[r²SCAN] Ti3AgZn4 in Pmmm: bare plasma frequency ω_pl = 2.24 eV, Fermi velocity v_F (rms) = 2.22 ×10⁵ m/s, product of resistivity and mean free path = 24.0 ×10⁻¹⁶ Ω m², minimum plasma frequency = 1.86 eV, largest principal plasma frequency = 2.58 eV, electrical resistivity times electron mean free path (ρ·λ) for transport along the best axis = 18.1 ×10⁻¹⁶ Ω m²